| crystal | system | theory | remark | result |
|---|---|---|---|---|
| CO(ads) on clean Pd(111) | associative (non-dissociative) adsorption at 0.95 nm⁻² | RPA@PBEsol//r²SCAN+rVV10 | - | electronic adsorption energy ΔE_ads, exothermic negative -1.48 eV |
| H2O_ads on rhodium (211) | - | RPBE//rev-vdW-DF2 | the same calculation in rev-vdW-DF2 missed its lab check | adsorbate binding energy (negative = attractive) -0.23 eV |
| Al(dmap)I2 adsorbed on Al-terminated θ-CuAl2(001) | dmap: 1-dimethylamino-2-propoxide | optB88-vdW//rev-vdW-DF2 | the same calculation in rev-vdW-DF2 missed its lab check; some starts fell apart, so it may be short-lived | adsorbate binding energy (negative = attractive) -2.27 eV; formation energy (against Al(s), CH4(g), H2O(g), NH3(g), HI(g) and H2(g)) -1.82 eV |
| SiCl2I2(ads) on the mixed Mo–Si termination of tetragonal MoSi2(110) | - | r²SCAN+rVV10//rev-vdW-DF2 | the same calculation in rev-vdW-DF2 missed its lab check | adsorbate binding energy (negative = attractive) -2.63 eV; E_f (vs. HCl(g), SiH4(g), HI(g), H2(g)) -5.61 eV |
| acetone adsorbed on fluorinated α-Al2O3(0001), with 15.3 bridging F per nm² | associative (non-dissociative) adsorption at 0.73 nm⁻² | HSE06-D3//r²SCAN+rVV10 | not checked against measurements | electronic adsorption energy ΔE_ads, exothermic negative -0.35 eV |
| HfBr3(ads) on HfN(100) with Hf/N termination | - | RPBE//rev-vdW-DF2 | the same calculation in rev-vdW-DF2 missed its lab check | adsorbate binding energy (negative = attractive) -2.66 eV; formation energy w.r.t. Hf(s) + HBr(g) + H2(g) -5.40 eV |
| adsorbed CF2 on a-Si2N2O with coverages of 1.7 nm⁻² NH2, 3.4 nm⁻² OH and 3.4 nm⁻² NH | associative (non-dissociative) adsorption at 0.85 nm⁻² | rev-vdW-DF2//r²SCAN+rVV10 | not checked against measurements; one small patch, and a learned potential made the glass; the surface is metastable, as it has a lower form; at best metastable, as a reacted form is lower in r2SCAN+rVV10 | electronic adsorption energy ΔE_ads, exothermic negative -0.81 eV |
| SiH2(NMe2)2 adsorbed on bare Si(100), with buckled dimers (p(2×2)) | associative (non-dissociative) adsorption at 0.85 nm⁻² | r²SCAN+rVV10 | this method missed its lab check; partly dissociated, with a bond stretched by over 18% | electronic adsorption energy ΔE_ads, exothermic negative -2.67 eV |
| SiHMe3 adsorbed on hydroxylated monoclinic HfO2(-111), with 2.3 terminal OH, 2.3 bridging OH and 2.3 H2O per nm² | associative (non-dissociative) adsorption at 0.76 nm⁻² | r²SCAN+rVV10 in VASP | not checked against measurements | electronic adsorption energy ΔE_ads, exothermic negative -0.70 eV |
| atomic O adsorbed on bare Ru(0001) | coverage 0.99 per nm² | RPBE | the same calculation in r2SCAN+rVV10 missed its lab check | electronic adsorption energy ΔE_ads, exothermic negative -5.50 eV; adsorption energy per half O2 molecule consumed, free O2 as reference -2.60 eV |
| O3 adsorbed on a freestanding MoS2 monolayer with one S vacancy per 16 top-layer S sites | associative (non-dissociative) adsorption at 0.72 nm⁻² | r²SCAN+rVV10 | not checked against measurements; at best metastable, as a reacted form is lower in r2SCAN+rVV10 | electronic adsorption energy ΔE_ads, exothermic negative -2.38 eV |
| WCl5 adsorption complex on OH-covered amorphous SiO2, with 4.1 OH groups/nm² | associative (non-dissociative) adsorption at 0.69 nm⁻² | ωB97M-V//r²SCAN+rVV10 | the same calculation in r2SCAN+rVV10 missed its lab check; one small patch, and a learned potential made the glass; the surface is metastable, as it has a lower form | electronic adsorption energy ΔE_ads, exothermic negative -1.14 eV |
| SiH2Cl2 adsorbed on hydroxylated rutile SnO2(110), with 4.7 terminal OH and 4.7 bridging OH per nm² | coverage 0.78 per nm², intact | RPBE-D3//r²SCAN+rVV10 | not checked against measurements; depends on the slab's thickness | electronic adsorption energy ΔE_ads, exothermic negative -0.38 eV |
| SiH3(NEt2) adsorbed on hydroxylated anatase TiO2(001), with 4.7 terminal OH per nm² | coverage 0.78 per nm², intact | r²SCAN+rVV10 | not checked against measurements; the real surface's reconstruction is left out; at best metastable, as a reacted form is lower in r2SCAN+rVV10 | electronic adsorption energy ΔE_ads, exothermic negative -0.94 eV |
| 1,2,4-triazole adsorbed on bare Cu2O(111) | coverage 0.81 per nm², intact | r²SCAN+rVV10 | - | electronic adsorption energy ΔE_ads, exothermic negative -1.94 eV |
| InMe3 adsorbed on fluorinated wurtzite ZnO(10-10), with 11.9 F per nm² | associative (non-dissociative) adsorption at 0.75 nm⁻² | ωB97M-V//r²SCAN+rVV10 | not checked against measurements; partly dissociated, with a bond stretched by over 18%; the surface is metastable, as it has a lower form; at best metastable, as a reacted form is lower in r2SCAN+rVV10; a bond of the surface opens | electronic adsorption energy ΔE_ads, exothermic negative -1.29 eV |
| AlMe3 adsorbed on GaN(0001), with NH2 on three in four of the top Ga atoms and NH3 on the rest | coverage 0.95 per nm², intact | ωB97M-V//r²SCAN+rVV10 | not checked against measurements; the slab has an unscreened polarization field; counts from the monomer, though the vapour can be largely dimers | electronic adsorption energy ΔE_ads, exothermic negative -1.13 eV |
| SiHCl3_ads on molybdenum (321) | - | optB88-vdW//rev-vdW-DF2 | the same calculation in rev-vdW-DF2 missed its lab check; some starts fell apart, so it may be short-lived | adsorbate binding energy (negative = attractive) -0.92 eV; formation energy E_f with respect to gaseous HCl, SiH4 and H2 -3.41 eV |
| W(NtBu)2(NMe2)2 adsorbed on hydroxylated bixbyite Y2O3(111), with 3.1 bridging OH per nm² | coverage 0.52 per nm², intact | ωB97M-V//r²SCAN+rVV10 | not checked against measurements; a bond of the surface opens | electronic adsorption energy ΔE_ads, exothermic negative -2.28 eV |
| HCl adsorbed on Si0.5Ge0.5(100)-(2×1), with one Cl on each dimer atom | coverage 0.82 per nm², intact | r²SCAN+rVV10 | not checked against measurements; one random arrangement of the alloy | electronic adsorption energy ΔE_ads, exothermic negative -0.17 eV |
| Zr(NMe2)4 adsorbed on bare Ni(111) | coverage 1.20 per nm², intact | vdW-DF2 | the same calculation in r2SCAN+rVV10 missed its lab check | electronic adsorption energy ΔE_ads, exothermic negative -1.39 eV |
| SiH2(ads) on clean Co(0001) | associative (non-dissociative) adsorption at 1.19 nm⁻² | RPBE | the same calculation in r2SCAN+rVV10 missed its lab check | electronic adsorption energy ΔE_ads, exothermic negative -3.22 eV |
| NH3 adsorbed on the Si-terminated HfSi(210) surface (b < c < a) | - | RPBE//rev-vdW-DF2 | the same calculation in rev-vdW-DF2 missed its lab check | adsorbate binding energy (negative = attractive) -0.89 eV |
| Al(CH3CH(CH2)CH3)Cl2 adspecies on the (110) surface of Al/Ni-terminated NiAl | - | RPBE//rev-vdW-DF2 | the same calculation in rev-vdW-DF2 missed its lab check | adsorbate binding energy (negative = attractive) -0.43 eV; formation energy referenced to solid Al and gas-phase CH4, HCl and H2 0.63 eV |
| Si2Cl6 on an initially clean (100) surface of MgO | associative (non-dissociative) adsorption at 0.71 nm⁻² | ωB97M-V//r²SCAN+rVV10 | not checked against measurements; a bond of the surface opens | electronic adsorption energy ΔE_ads, exothermic negative -1.89 eV |
| Si(OEt)4 adsorbed on 4H-SiC(0001), with one H on each top Si atom | associative (non-dissociative) adsorption at 0.64 nm⁻² | RPBE-D3//r²SCAN+rVV10 | not checked against measurements | electronic adsorption energy ΔE_ads, exothermic negative -0.60 eV |
| atomic Cl adsorbed on Ir(111) precovered with 7.8 Cl per nm² | 1.03 nm² cell | r²SCAN+rVV10//rev-vdW-DF2 | the same calculation in rev-vdW-DF2 missed its lab check on clean surfaces; the search may have missed a lower arrangement of the layer | adsorbate binding energy (negative = attractive) -2.36 eV; change in adsorbate binding energy from the clean surface (positive = weakened, negative = strengthened) 1.04 eV |
| HI adsorbed on Al-terminated Al3Ta(110) | - | optB88-vdW//rev-vdW-DF2 | the same calculation in rev-vdW-DF2 missed its lab check; some starts fell apart, so it may be short-lived | adsorbate binding energy (negative = attractive) -0.36 eV |
| SiMe3(NMe2) adsorbed on a free sheet of graphene | associative (non-dissociative) adsorption at 0.77 nm⁻² | RPBE-D3//r²SCAN+rVV10 | not checked against measurements | electronic adsorption energy ΔE_ads, exothermic negative -0.53 eV |
| C2H6 on a Ge(100)-(2×1) slab whose dimer atoms each carry one H | associative (non-dissociative) adsorption at 0.78 nm⁻² | HSE06-D3//r²SCAN+rVV10 | not checked against measurements | electronic adsorption energy ΔE_ads, exothermic negative -0.25 eV |
| dicobalt hexacarbonyl tert-butylacetylene adsorbed on a free monolayer of WSe2 | associative (non-dissociative) adsorption at 0.66 nm⁻² | r²SCAN+rVV10 | not checked against measurements | electronic adsorption energy ΔE_ads, exothermic negative -0.78 eV |
| NH3 adsorbed on fluorinated hexagonal La2O3(0001), with 15.0 F per nm² | associative (non-dissociative) adsorption at 0.83 nm⁻² | HSE06-D3//r²SCAN+rVV10 | not checked against measurements; one of several forms of this termination; the surface is metastable, as it has a lower form | electronic adsorption energy ΔE_ads, exothermic negative -0.92 eV |